Compound	System	Method	Remark	Co 2p3/2 BE shift from the substrate signal [eV]	Co 2p3/2 core-level shift excluding final-state screening, relative to the same line of the substrate [eV]	Final-state term of ΔE_B(Co 2p3/2) relative to the substrate peak [eV]
bare Co(0001) slab	surface Co atom (bonded to 9 Co, and to B of the adsorbate; level with the adsorbate-free surface's top heavy atom) beside the adsorbed product of the step BH3 → BH2* + H*, adsorbate coverage of 1.19 per nm²	r²SCAN ΔSCF on r²SCAN+rVV10 geometries	its lab check passed, but had no case like this; the product may have lower forms; about the mean of a spin-split line	-0.04	-0.07	0.03